Computed values

formula  symmetry  system  theory  remark  result
α-PbO2-type (TiO2)_8 cell with 3 Ti → Hf  -  one quasi-random cell, stress-free  r²SCAN+rVV10  this method missed its lab check; these methods wrongly put other TiO2 phases below rutile; the α-PbO2-type cell's phonons weren't tested  total energy referenced to the rutile polymorph -37.1 meV per formula unit
AlOs  Pm-3m  N bound to the Os vacancy, N next to 2 Al and 3 Os  RPBE on rescaled r²SCAN geometries  not checked against measurements  E_b of interstitial N to the vacancy (no ZPE, E_b > 0 for attraction) 0.68 eV; trapping energy of interstitial nitrogen at the vacancy (positive if trapping is favourable, including r2SCAN zero-point energy) 0.68 eV
monoclinic HfO2(001) film with TaN(001) top and bottom electrodes  -  Hf atom (bonded to 5 O at 2.02 to 2.25 Å and 1 N at 2.20 Å; 2.4 Å into the monoclinic HfO2(001) from the electrode's outer plane) in a stack  PBEsol ΔSCF on r²SCAN geometries  atoms' shifts narrowly missed their lab check; one small model of the interface; the stack has a lower, rebuilt form; a final state screened by an electron from the metal, up to 1 eV under the poorly screened one; the oxide's binding energies are probably too high  Fermi-referenced Hf 4f binding energy of the solid minus the vacuum-referenced value for HfF4 gas -8.44 eV
the gas-phase dissociation SbBr2(NH2) → SbBr2 + NH2  -  -  B2GP-PLYP-D3(BJ)//ωB97X-D3(BJ)  not checked against measurements  bond strength (BDE, 0 K) 2.75 eV
clean TiN(100) surface  -  ordered monolayer of the carboxylic acid C13H10O2 (R-COOH → RCOO* + ½ H2, R = biphenyl-4-yl)  r²SCAN+rVV10 on rev-vdW-DF2 geometries  not checked against measurements; a small difference, which magnifies errors  energy change per molecule added on taking the packing density from 3.20 to 3.74 per nm² (negative if energy is released) -3.4 eV; energy change per molecule added on taking the packing density from 3.74 to 4.48 per nm² (negative if energy is released) -3.9 eV
amorphous SiO2 with 4.1 Si-CH3 per nm²  -  C atom (in a molecule with no bond to the surface; bonded to H, 2 C and Zr; one of 5 alike) of intact adsorbed ZrCp(NMe2)3, coverage 0.69 per nm²  HSE06 ΔSCF on r²SCAN+rVV10 geometries  its lab check passed, but had no case like this; one small patch, and a learned potential made the glass  C 1s core-electron binding energy (CEBE) from the adsorbate-free substrate's vacuum level on a scale anchored to one measured line 289.14 eV
amorphous multicomponent oxide with In, Ga and Zn cations in a mole ratio of 2:3:1  -  In atom (bonded to 6 O at 2.09 to 2.25 Å), defect-free, quenched sample 2  LAK on r²SCAN geometries  such values missed their lab check, which had only other elements; a learned potential made the glass  nuclear quadrupole interaction constant C_Q(¹¹⁵In) 200 MHz
IrAl  Pm-3m  free-standing 0.57 nm diameter [111] nanowire, 10 atoms per repeat, as Al5Ir5  PBEsol on rescaled r²SCAN geometries  -  smeared DOS at E_F (Fermi level inside the gap) 0.505 states/(eV atom)
regular zinc-oxygen bond near the interface of amorphous Al2O3 on amorphous InGaZn4O7  -  0.1 Å into the amorphous InGaZn4O7 from interface 2, total charge 0, reaction: Zn-O + H2O → Zn-OH + H-O  HSE06  one path at one site in one model; the bonds that change differ from those named; an end point may not be fully relaxed; not checked against measurements  E_IS − E(site⁰) − E(H2O, gas) 0.45 eV
Ir  -  rhenium on a lattice site (Re_{Ir})  RPBE  the same calculation in PBEsol missed its lab check  relaxation volume 0.2 Å3; biaxial strain coefficient of the formation energy, (111) plane, tensile strain positive -7 meV/%; slope of defect formation energy vs. axial tensile strain, uniaxial stress in the [100] direction -2 meV/%
the gas-phase dissociation Nb(NEt2)3 → Nb(NEt2)2 + NEt2  -  -  r²SCAN-D4//ωB97X-D3(BJ)  not checked against measurements  bond strength (BDE, 0 K) 3.00 eV
gas-phase EI fragmentation CF2Cl2 + e⁻ → [CF2Cl]⁺ + Cl + 2e⁻  -  -  ωB97M-V//ωB97X-D3(BJ)  -  thermodynamic threshold (T = 0 K) 11.89 eV
gaseous VCl3(NHMe)⁻  -  triplet, anion of: trichloro(methylamido)vanadium  ωB97X-D3(BJ)  -  Hirshfeld charge on V 0.25 e; minimum Hirshfeld charge on a single Cl atom -0.37 e; most positive chlorine Hirshfeld atomic charge -0.35 e; Hirshfeld charge on the methylamido ligand -0.19 e; Hirshfeld atomic spin population of vanadium 1.83; minimum stockholder (Hirshfeld) spin population at an individual Cl atom 0.04
β-Si3N4  -  platinum replacing silicon (Pt_{Si}), charge +1, spin 1/2, about Cs symmetry, nucleus: N with 2 Si at 1.76 Å and 1 Pt at 2.00 Å, 2.0 Å from the atom with the most spin  DD-PBE0 on HSE06 geometries  -  a_iso(¹⁴N) 2.57 MHz; ¹⁴N anisotropic hyperfine constant b (A∥ = a + 2b) 5.64 MHz; ¹⁴N quadrupole coupling constant e²qQ/h 4.09 MHz; net spin within the atom's Voronoi cell 0.094 electrons
4H-SiC  P63mc  W on Si's site, 4H polytype, charge +1, spin 1/2, on the quasi-cubic site of Si, about Cs symmetry, nucleus: Si with 4 C at 1.87 to 1.91 Å, 3.06 Å from the atom with the most spin, mean of 2 alike  HSE06  the isotropic part lacks core polarization  ²⁹Si a_iso -16.3 MHz; ²⁹Si anisotropic HFCC A_aniso (A∥ = A_iso + 2A_aniso) -0.88 MHz
amorphous InGaZnO4  -  O atom (bonded to 2 In and 2 Zn; 3.04 Å from the defect) at an O vacancy holding one H (charge +1; as H on metal; the missing O was bonded to 1 In and 2 Ga; nearest metals Ga at 1.9 Å, Ga at 2.1 Å, In at 2.3 Å, Zn at 2.8 Å and Zn at 3.1 Å)  HSE06 on r²SCAN geometries  such values missed their lab check; a learned potential made the glass; includes a lasting rearrangement of the glass  oxygen-17 quadrupolar coupling C_Q 1.72 MHz
the reaction Mo(N(CH3)2)4(g) + 8/3 AlH3(N(CH3)3)(g) → Mo(s) + 8/3 AlH2(N(CH3)2)(g) + 8/3 N(CH3)3(g) + HN(CH3)2(g) + 1/2 H2(g) + 1/6 N2(g) + 2/3 CH4(g)  -  -  RPBE//rev-vdW-DF2  this method missed its lab check, putting depositions too far uphill  ΔE_elec of reaction -1.64 eV; Gibbs free energy of reaction at 200 °C and 1 bar partial pressure of each gas -4.56 eV; Gibbs free energy of reaction at 300 °C and 1 bar partial pressure of each gas -5.14 eV; Gibbs free energy of reaction at 400 °C and 1 bar partial pressure of each gas -5.71 eV
layered hexagonal (held flat) Al0.75Sc0.25N with Hf on 6.25% of the cation sites and compensating vacancies on 2.08% of the cation sites  -  stress-free, one quasi-random Al32Sc12Hf3N48 cell  r²SCAN+rVV10  not checked against measurements  lattice parameter a 3.424 Å; c lattice parameter 4.299 Å
tetragonal SnO  -  sulfur replacing oxygen (S_{O})  DD-RSH-CAM  -  d_min(S–Sn), q = 0 2.51 Å; off-centre displacement of the S atom at charge 0 0.34 Å
TiI4(ads) on surface-fluorinated monoclinic-phase HfO2(-111) with 18.3 F per 100 Å²  -  coverage 0.76 per nm², intact  r²SCAN+rVV10  the surface is metastable, as it has a lower form; a bond of the surface opens  shortest I(adsorbate)-Hf(surface) bond length 2.94 Å; shortest Ti(adsorbate)-F(surface) bond length 2.04 Å; largest change in d(I–Ti) from the free to the adsorbed molecule 0.283 Å
amorphous SiOCN network in which 11% of the atoms are hydrogen (simulation cell Si40O40N18C10H14)  -  reaction Si-N + H2O → Si-OH + H-N of one molecule with one Si-N bond, lowest found in a search over such bonds  rev-vdW-DF2 on r²SCAN+rVV10 geometries  barely checked against measurements; the glass is a bond-switching model; probably about 0.2 eV too low, to judge by coupled cluster on molecules; the attacked bond doesn't fully break  reaction barrier measured from the free molecule and the empty glass 0.21 eV
Pd2Al  Pnma  -  optB88-vdW//rev-vdW-DF2  not checked against measurements; counts from a falsely ferromagnetic state of an element  Gibbs free energy of formation at 200 °C (harmonic approximation) -0.822 eV atom⁻¹; Gibbs free energy of formation at 300 °C (harmonic approximation) -0.821 eV atom⁻¹; Gibbs free energy of formation at 400 °C (harmonic approximation) -0.820 eV atom⁻¹
an isolated pair of neutral Be and Ta atoms  -  lowest electronic state found  scalar-relativistic r²SCAN  -  HOMO eigenvalue at an interatomic distance of 0.15 Å -5.31 eV; HOMO eigenvalue at an interatomic distance of 0.2 Å -5.31 eV; HOMO eigenvalue at an interatomic distance of 0.25 Å -5.13 eV; HOMO eigenvalue at an interatomic distance of 0.3 Å -4.76 eV; HOMO eigenvalue at an interatomic distance of 0.35 Å -5.77 eV; HOMO eigenvalue at an interatomic distance of 0.4 Å -5.64 eV
polar Pca2₁ ZrO2 containing Dy on 12.5% of cation sites together with compensating O-site vacancies on 3.12% of O sites  -  stress-free, one quasi-random Zr28Dy4O62 cell, single domain, axis 1 the long one and 3 along the polarization as counted from fluorite  HSE06  not checked against measurements; a more distorted form of the stress-free polar phase is lower  piezoelectric strain coefficient d33 -1.0 pm/V; piezoelectric strain coefficient d31 -1.1 pm/V; piezoelectric strain coefficient d32 -2.3 pm/V; piezoelectric strain coefficient d15 -0.7 pm/V; piezoelectric strain coefficient d24 9.8 pm/V; substrate-clamped piezoelectric response d33,f along c -2.06 pm/V
MoSi2  I4/mmm  freestanding (110) thin film (t = 1.13 nm), 5 atomic layers  r²SCAN  -  relaxed interlayer spacing d_1,2 (layers numbered from the top) 2.221 Å; relaxed interlayer spacing d_2,3 (layers numbered from the top) 2.270 Å; relaxed interlayer spacing d_3,4 (layers numbered from the top) 2.270 Å
bare cubic TaN(100), distorted  -  Si atom (bonded to N and 3 C) of intact adsorbed SiMe3(NMe2), coverage 0.65 per nm²  r²SCAN+rVV10  the thin slab distorts; the surface is metastable, as it has a lower form; at best metastable, as a reacted form is lower  Si–N bond length 1.82 Å; shortest Si–C bond length 1.87 Å; d_max(Si–C) 1.88 Å; vertical distance above the highest heavy atom of the adsorbate-free surface 2.7 Å
wet-etch step in which NH3 in water breaks the Ge-O bond of the GeO2 cluster model Ge(OH)3-OGe(OH)3  -  3 further explicit waters, etchant at 1 mol/L, an alternative to the lowest path found, associative path  PBE0-D3(BJ)/SMD//B3LYP-D4  this method missed its lab check  Gibbs free energy of activation ΔG‡ at 25 °C for the greatest climb from the reactants or any previously reached minimum 61.3 kJ/mol
AlN(0001), with NH2 on three in four of the top Al atoms and NH3 on the rest  -  reaction N-H* + HfCp(OMe)3 → N-Hf(C5H5)(OMe)2* + MeOH (HfCp(OMe)3 = (cyclopentadienyl)trimethoxohafnium), 1.00 nm² cell, gas at 10 Pa  transition-state theory on ωB97M-V//r²SCAN+rVV10  r2SCAN+rVV10 missed its lab check on sticking probabilities; a lower path may exist; the polar slab has an unscreened field  activation energy of the reaction from the adsorbed state, from the local Arrhenius slope at 250 °C 1.22 eV; log10 of the forward rate constant from the adsorbed state (s⁻¹) at 250 °C -0.6; log10(k_rev/s⁻¹) at 250 °C 5.4; log10 of the reactive sticking coefficient at 250 °C -13.7
wet-etch step in which H3PO4 in water breaks the Hf-O bond of the HfO2 cluster model Hf(OH)2F-OHf(OH)3  -  3 further explicit waters, etchant at 1 mol/L, an alternative to the lowest path found, a path on which the metal first binds the new group  PBE0-D3(BJ)/SMD//B3LYP-D4  this method missed its lab check; the vibrations don't confirm a saddle; the metal has fewer neighbors than in many solids, so may react far more easily than its film; the metal may hold too few waters; ωB97M-V's barriers on metals are below measured ones; forms with a further bridge, which can be much lower, were left out  Gibbs free energy of activation ΔG‡ at 25 °C for the greatest climb from the reactants or any previously reached minimum 66.2 kJ/mol
CH3C(C)C(CH)(CH3)O* + O* → CH3C(C)C(C)(CH3)O* + OH* on Ru(0001)  -  -  RPBE//rev-vdW-DF2  -  barrier height from the separately adsorbed reactants 1.49 eV
aqueous cleavage of the Si-N bond of Si(OSi(OH)3)(OH)2-NHSiH3 (a cluster model of nitride with silica on it) by F⁻  -  3 further explicit waters, etchant at 1 mol/L, associative path  LC-ωPBE-D3(BJ)/SMD//B3LYP-D4  this method missed its lab check  ΔG_RC relative to isolated reactants (T = 25 °C) 5.7 kJ/mol; ΔG of TS1 for Si-F bond formation at 25 °C with respect to the separate reactants 38.1 kJ/mol; ΔG of the first intermediate (adduct) vs. separated reactants at 25 °C 26.5 kJ/mol; ΔG(TS2, 2 H transfers) vs. separated reactants at 25 °C 60.6 kJ/mol; ΔG of the second intermediate vs. separated reactants (adduct, 25 °C) 31.8 kJ/mol; Gibbs free energy of TS3 (Si-N bond cleavage) relative to the separated reactants at 25 °C 45.1 kJ/mol
acid hydrolysis of the Si–Cl bond in SiH3-Cl by aqueous H3O⁺  -  3 further explicit waters, etchant at 1 mol/L, associative path  ωB97M-V/SMD//B3LYP-D4  this method missed its lab check; no saddle was found, so a constrained structure stands in for it; probably too high, as the hydronium must stay beside the bond  electronic energy of the first transition state (Si-O bond formation) relative to the separated reactants -1.5 kJ/mol